Calculated properties

Task: estimate the Boltzmann equation in the hybrid HSE06 result for Ca2AsCl (space group R-3m) (temperature: 300).
Answer: mean frequency-normalised phonon linewidth at 300 K from HSE06 Boltzmann transport 11.94 %

Task: estimate the the bands' velocities (r²SCAN, with PBEsol's spin-orbit correction) result for PdTeSe (space group P-3m1) (spin-orbit: if heavy).
Answer: unscreened free-carrier plasma energy (r2SCAN meta-GGA, any SOC correction included) 4.41 eV

Q: What does r²SCAN, with independent particles give for Y<sub>6</sub>IrSe<sub>5</sub> (space group C2/m)?
A: The extinction coefficient κ of the film at a wavelength of 365 nm is 1.14 and the 365 nm refractive index (RI) of the film is 2.79.

Q: What does r²SCAN+D4 give for Zr<sub>5</sub>Ge<sub>2</sub>Te<sub>4</sub> (space group R-3m)?
A: The shear modulus μ is 33 GPa and the E-modulus is 83 GPa.

Q: What does r²SCAN+U give for NiPdF6 (space group R-3)?
A: The calculated lowest direct bandgap is 2.14 eV.

Task: estimate the r²SCAN result for an AlTi<sub>2</sub>O<sub>5</sub>(110) slab (space group Cmcm).
Answer: electron work function 3.6 eV

Task: estimate the Meep, on r²SCAN with the gap of HSE06 result for CaRuO<sub>4</sub> (space group Pbcn).
Answer: WGP extinction ratio at 248 nm 26.5 dB and transmission of the wire grid at 248 nm 46 %

Task: estimate the r²SCAN result for a Mo<sub>3</sub>N<sub>2</sub>(131) slab (space group C2/m).
Answer: surface formation energy 2.2 J m⁻²

Task: estimate the GGA-PBEsol result for Zn2SiS4 (space group I-42m) (temperature: 300).
Answer: κ<sub>L</sub> along the c axis at 300 K from the phonon BTE with PBEsol 14.56 W/m·K

Q: What does r²SCAN give for the (10-12) surface of Zr2Fe3Ge (space group P63/mmc)?
A: The electron work function is 3.4 eV.

Task: estimate the optB86b-vdW result for ditin trioxide (space group R-3).
Answer: ρ 5.53 g cm⁻³ and energy relative to the most stable decomposition products 49 meV per atom

Q: What does r²SCAN give for orthorhombic barium metatitanate?
A: The calculated Kane energy at the minimum direct band gap is 0.68 eV.

Task: estimate the Boltzmann equation in r²SCAN+U result for V<sub>3</sub>Si<sub>2</sub>O<sub>8</sub> (space group Pc).
Answer: relative contribution of phonon coherences to the lattice thermal conductivity at 300 K (BTE, r2SCAN+U) 3.23 % and mean fractional linewidth ⟨Γ/ω⟩ at T = 300 K from the r2SCAN+U phonon Boltzmann equation 0.95 %

As measured, BiFeO3 (perovskite) has a saturation moment per atom of 0.01 μB (in a saturating field, 5 K, weak ferromagnetism of canted antiferromagnet, epitaxial film, SQUID magnetometry).
Q: What does r²SCAN+U+rVV10 give for rhombohedral bismuth iron oxide (space group R3c)?
A: The net spin moment is 0.0 μB/atom.

Q: What does r²SCAN give for a TaBr<sub>4</sub>Cl(100) slab (space group P-1)?
A: The surface formation energy is 0.0 J m⁻².

Q: What does HSE give for Cu2C6N5H4Br (space group Cc)?
A: The calculated lowest direct bandgap is 2.56 eV.